At the r²SCAN with half a core hole level, an O atom (neighbours In at 2.07 Å (which has 5 O), In at 2.10 Å (6 O), In at 2.13 Å (6 O); 2.88 Å from the defect) at an O vacancy (charge 0; the missing O was bonded to 3 In; nearest metals In at 1.9 Å, In at 2.0 Å, In at 2.3 Å, In at 3.5 Å and In at 3.8 Å) in a-In–Ga–Zn–O with cation ratio In:Ga:Zn = 10:1:1 (1 eV broadening applied, energy calibrant: measured ZnO peak) (remark: not checked against measurements; a learned potential made the glass; it may ionize in a larger cell) shows an O K-edge XAS peak cross-section (1st of 2 peaks) of 0.93 Mb and an O K-edge XANES peak height (absolute cross section, 2nd of 2 peaks) of 1.17 Mb.

According to ωB97X-D3(BJ), gaseous ZnF(OH)⁺ (doublet, cation of: fluoro(hydroxo)zinc) has an interatomic distance d(Zn-F) of 1.707 angstrom, an interatomic distance d(Zn-O) of 1.941 angstrom and a F–Zn–O angle of 179 deg.

According to PBE0-D3(BJ)/SMD//B3LYP-D4, the wet-etch reaction in which aqueous F⁻ breaks the Ge-H bond of a Ge(SiH₃)(OH)₂-H cluster modeling SiGe (3 added explicit waters, c(etchant) = 1 mol/L, along the associative path) (remark: this method missed its lab check) has a Gibbs free energy of the reactant complex relative to the separated reactants at 25 °C of 21.5 kJ mol⁻¹, an activation free energy from the separated reactants to the first transition state (Ge–F bond formation) at 25 °C of 45.8 kJ mol⁻¹, a ΔG of the first intermediate (adduct) vs. separated reactants at 25 °C of 40.7 kJ mol⁻¹, a ΔG(IM2) relative to isolated reactants (bond cleaved, new group on central atom, T = 25 °C) of 125.1 kJ mol⁻¹ and a relative Gibbs energy of the post-reaction complex (25 °C, separated reactants as zero) of 16.6 kJ mol⁻¹.

According to ωB97M-V/C-PCM//B3LYP-D4, Sn–O hydrolysis (cluster: Sn(OH)₂F-OSn(OH)₃, model for: SnO₂, reagent and solvent: water) (model with 3 extra explicit waters, bond hydrolysis in pure water) (remark: this method missed its lab check; includes the metal's uptake of water; the metal may hold too few waters; forms with a further bridge, which can be much lower, were left out) has a Gibbs free energy of the reactant complex relative to the separated reactants at 25 °C of -117.6 kJ mol⁻¹, an activation free energy ΔG‡ for breaking the Sn-O bond at 25 °C (referenced to infinitely separated reactants) of -78.8 kJ mol⁻¹ and a relative Gibbs energy of the post-reaction complex (25 °C, separated reactants as zero) of -81.4 kJ mol⁻¹.

At the transition-state theory on HSE06-D3(BJ)//r²SCAN+rVV10 level, H2 adsorbed on methylated amorphous SiO2 (a model of SiOCH), with 2.8 Si-CH3 and 1.4 OH per nm², carrying the product of O-H* + Ru(EtCp)(dmpd) → O-Ru(EtCp)* + Hdmpd (1.45 nm² surface unit cell, gas-phase pressure of 10 Pa) (remark: not checked against measurements; one patch of a glass that a learned potential made; the precursor's own reaction is doubtful; the slab may have a lower form) shows a log10(equilibrium coverage) of the molecularly adsorbed species at 250 °C, as a fraction of sites and with reactions neglected of -5.9.

At the harmonic transition-state theory on rev-vdW-DF2 level, cyclo[C(CC)CHCHC(CH₂)CHCH]* + O* → cyclo[C(CC)CHCHC(CH)CHCH]* + OH* on Ru(0001) (remark: this method missed its lab check on barriers) shows a log₁₀(k_1/s⁻¹), forward step, per site with θ = 1 for each adsorbed reactant, T = 200 °C of -2.9, a log₁₀(k_1/s⁻¹), forward step, per site with θ = 1 for each adsorbed reactant, T = 300 °C of -0.1, a log₁₀(k_1/s⁻¹), forward step, per site with θ = 1 for each adsorbed reactant, T = 400 °C of 1.9 and a log10 of the reverse reaction rate per site in s⁻¹ at unit coverages and 300 °C of 5.9.

According to r²SCAN, an In atom (bonded to 5 O; 3.75 Å from the defect) at an O vacancy (charge 0; the missing O was bonded to 1 Ga and 3 Zn; nearest metals Ga at 1.6 Å, Zn at 1.7 Å, Zn at 2.5 Å, Zn at 2.6 Å and Zn at 3.7 Å) in low-density amorphous InGaZnO₄ (5.24 g/cm³) (remark: not checked against measurements; a learned potential made the glass; with the core hole its sign may differ) has an initial-state contribution to the In 1s binding energy shift from the average over In atoms in the defect-free film of 0.06 eV and an initial-state ΔBE(In 1s) vs. the same atom without the defect of 0.04 eV.

At the HSE06 on r²SCAN geometries level, the 3C polytype of SiC (F-43m) in which germanium substitutes for 1.56% of the silicon atoms (7.6×10²⁰ dopants per cm³) (non-SOC calculation, ordered array of neutral impurities, host at its undoped r2SCAN lattice constants) (remark: not checked against measurements) shows a ΔE_V on doping (host-core aligned) of 0.005 eV, an unfolded spectral weight of the valence band maximum of 99 %, a fraction of the valence band edge state on germanium of 0.7 %, a dopant-induced CB edge shift (host-core reference) of 0.010 eV, a conduction-band-edge spectral weight after doping of 100 % and a fraction of the conduction band edge state on germanium of 1.2 %.

According to PBE0-D3(BJ) on r²SCAN+rVV10 geometries, one He atom in glassy Al₂O₃ (at the diffusion-path bottleneck for a single cell, surrounding ring of 5 Al and 5 O, nearest atom of the undisturbed glass 1.76 Å from the centre, closest gas–glass pair He–Al at 1.86 Å) (remark: not checked against measurements; a learned potential made the glass) has an E_TS − E_gas for permeation (TS: highest point of the easiest path through the glass, gas: free-gas reference state) of 1.33 eV and an E_TS − E_min for diffusion (TS: highest point of the easiest path through the glass, min: lowest-energy site) of 1.24 eV.

At the ωB97M-V/SMD//B3LYP-D4 level, the second transition state of attack by aqueous HF with H₃O⁺ on the GeO₂ model cluster GeF₃-OGe(OH)₃ (Ge–O cleavage pathway) (3 further explicit waters, etchant at 1 mol/L, its parts already together, associative path; at this point: Ge-F forms and H transfer) shows a Ge–O(leaving group) Wiberg bond index of 0.73, an intrinsic atomic orbital partial charge on the central germanium atom of 1.89 e, an IAO atomic charge on the departing O atom of -0.92 e and a Wiberg bond index (WBI) for the incipient Ge–F bond of 0.05.

At the HSE06 on r²SCAN geometries level, an O atom (bonded to 3 Ga; 2.36 Å from the defect) at an O vacancy (charge 0; the missing O was bonded to 1 In and 3 Ga; nearest metals In at 1.8 Å, Ga at 2.0 Å, Ga at 2.3 Å, Ga at 2.3 Å and Zn at 3.5 Å) in amorphous In-Ga-Zn oxide (In:Ga:Zn = 2:3:1) (remark: such values missed their lab check; a learned potential made the glass) shows an oxygen-17 quadrupolar coupling C_Q of 6.21 MHz.

According to scalar-relativistic ωB97M-V, the isolated neutral K–Os diatomic system (most stable electronic state found, E = 0 for the dissociated atoms) (remark: not checked against measurements; lacks spin-orbit coupling, which matters here) has a V(r = 1.6 Å) of 9.685 eV, a V(r = 1.8 Å) of 3.926 eV, a V(r = 2 Å) of 1.545 eV, a V(r = 2.2 Å) of 0.196 eV and a V(r = 2.4 Å) of -0.562 eV.

According to r²SCAN+rVV10, a wurtzite-phase AlN(0001) capacitor with LaO-terminated LaNiO₃(001) top and bottom electrodes shorted together (monodomain film of 8 cation layers, LaNiO₃ in the cubic perovskite structure strained to match it, abrupt interfaces) (remark: not checked against measurements) has a bulk ⟨Δz⟩ (mean out-of-plane polar cation–anion offset) of 0.59 angstrom.

According to ωB97M-V/SMD//B3LYP-D4, the second transition state in the aqueous cleavage of the Si-O bond of Si(OSiH3)2(CH3)-OSiH3 (a cluster model of a low-k organosilicate) by water (helped by ethylenediamine) (3 further explicit waters, etchant at 1 mol/L, associative path; at this point: Si-O breaks) has a Si–O(leaving group) Wiberg bond index of 0.20, an intrinsic atomic orbital partial charge on the central silicon atom of 1.76 e and an IAO atomic charge on the departing O atom of -1.02 e.

At the PBE0-D3(BJ)//ωB97X-D3(BJ) level, the gas-phase dissociative electron attachment e⁻ + InH2(OH2) → InH(OH2)⁻ (as loosely held pieces) + H (remark: not checked against measurements) shows a thermodynamic threshold (T = 0 K) of 0.93 eV.

According to HSE06-D3(BJ)//r²SCAN+rVV10, the reaction OH* + SiMe3(NHSiMe3) → hmds* + H2O (SiMe3(NHSiMe3) = hexamethyldisilazane) on amorphous HfO2 with 6.7 OH per nm² (1.19 nm² cell) (remark: not checked against measurements; one patch of a glass that a learned potential made) has an energy of the adsorbed products relative to the separated reactants of -0.39 eV, a reaction energy from the separated reactants to the separated products of 0.53 eV, an annealed-surface reaction energy, separated reactants to separated products of 0.22 eV and a desorption energy of the gaseous by-product of 0.92 eV.

At the HSE level, a lithium-on-beryllium substitution (Li(Be)) in wurtzite BeO (P6₃mc, No. 186) (energetically preferred configuration in each charge state) (remark: not checked against measurements) shows a defect level E(+1/0) − E_v, hydrostatic strain with ΔV/V₀ = -1.5% of 0.088 eV, a defect level E(+1/0) − E_v, hydrostatic strain with ΔV/V₀ = +1.5% of 0.128 eV, a Fermi level above E_V at which the stable charge state changes between +1 and 0, with -2% biaxial strain in the (001) plane of 0.132 eV, a Fermi level above E_V at which the stable charge state changes between +1 and 0, with +2% biaxial strain in the (001) plane of 0.029 eV, a Fermi level above E_V at which the stable charge state changes between +1 and 0, for the lowest-energy defect orientation at -1% strain under uniaxial stress along [100] of 0.137 eV and a Fermi level above E_V at which the stable charge state changes between +1 and 0, for the lowest-energy defect orientation at +1% strain under uniaxial stress along [100] of 0.112 eV.

According to HSE06-D3(BJ)//r²SCAN+rVV10, the reaction O-H* + Ru(acac)2(CO)2 → O-Ru(acac)(CO)2* + Hacac (Ru(acac)2(CO)2 = bis(acetylacetonato)dicarbonylruthenium) on Cu₂O(100) surface bearing 5.6 bridging OH groups per nm², representing the native oxide of copper (1.43 nm² supercell) (remark: r2SCAN+rVV10 missed its lab check on barriers; a higher saddle may lie on the way; an unconfirmed saddle) has an activation barrier relative to the adsorbed state of 1.08 eV and an apparent barrier (transition state vs. separated reactants) of -0.12 eV.

According to HSE, Ti2Be17 (R-3m) (r2SCAN structure) has a ρλ along the a axis at constant λ of 17.5 ×10⁻¹⁶ Ω m², a c-axis ρ₀λ figure of merit in the constant-mean-free-path approximation of 18.1 ×10⁻¹⁶ Ω m² and a ρλ (constant λ, from direction-averaged σ) of 17.7 ×10⁻¹⁶ Ω m².

According to RPBE on rescaled r²SCAN geometries, Arᵢ migration in CuAl₂ (I4/mcm, No. 140) (remark: not checked against measurements; the small cell strains the interstitial, raising its energy; the small cell strains the saddle, raising its energy) has an E_m along [001] (no ZPE) of 0.18 eV and a migration energy E_m along [001] including r2SCAN ZPE of 0.17 eV.

According to ωB97M-V/SMD//B3LYP-D4, the breaking of the Si-O bond in a cluster model of SiO₂, Si(OSiH₃)₂(OCH₃)-OSiH₃, by HF with H₃O⁺ participation in the aqueous phase (explicit solvation by 3 extra waters, 1 molar etchant in preassociated form, associative channel) (remark: this method missed its lab check) has an electronic energy of the reactant complex relative to the isolated reactants of -40.0 kJ mol⁻¹, an E_el(TS1) − E_el(separated reactants) for Si–F bond formation with 3 H transfers of -8.6 kJ mol⁻¹, a ΔE_elec of the first intermediate (adduct) vs. separated reactants of -58.6 kJ mol⁻¹, an electronic energy change from the isolated reactants to transition state 2 (2 transfers of hydrogen) of -25.9 kJ mol⁻¹, an E_elec rel. to isolated reactants (2nd intermediate, adduct) of -40.1 kJ mol⁻¹ and a ΔE(TS3, Si–O cleavage) relative to isolated reactants of -39.4 kJ mol⁻¹.

At the r²SCAN level, Ge on N's site in wurtzite GaN (P63mc) (net spin 2 μB at charge +3 and 3 μB at charge +2) (remark: one charge is never the lowest (negative U); the same atoms are lower as another defect; the spin is unsure; a lower electronic state was found; one charge would lose its carrier to a band; such values missed their lab check) shows a reorganisation energy λ for q = +2, starting at the q = +3 equilibrium geometry of 2.35 eV.

At the r²SCAN level, a Ru vacancy in a stack of amorphous HfO2 between Ru(0001) electrodes (in the interfacial atomic layer of the electrode at interface 1, 1 Hf and 9 Ru nearest neighbours, areal density 10.5×10¹³ cm⁻²) (remark: one site in one model) shows a shortest Ru-Ru distance across the vacancy of 2.55 angstrom.

According to r²SCAN+rVV10, GaCl₃/RuAl(110), clean surface (coverage 1.00 per nm², reacted: split into GaCl (on Ru) and 2 × Cl (on Al and Ru), 2 Ga-Cl bonds opened) has a shortest bond from adsorbate Ga to surface Ru of 2.38 angstrom, a shortest bond from adsorbate Cl to surface Ru of 2.46 angstrom and a shortest bond from adsorbate Cl to surface Al of 2.40 angstrom.